Simulation summary

Crystal & System & Method & Remark & Initial-state indium 1s core-electron binding energy minus its mean value in the film without defects [eV] & Initial-state indium 1s core-electron binding energy minus that of the same atom without the defect [eV] \\
\hline
amorphous form of InGaZnO4 & In atom (bonded to 5 O; 3.92 Å from the defect) at interstitial H (charge -1; as H on metal; nearest metals Zn at 1.6 Å, Zn at 1.8 Å, Ga at 2.6 Å, Zn at 2.7 Å and In at 3.2 Å) & r²SCAN & not checked against measurements; a learned potential made the glass; usually not the lowest form at this charge; without the cell's charged background, about 0.2 eV higher per unit of positive charge; with the core hole its sign may differ & -0.20 & 0.04 \\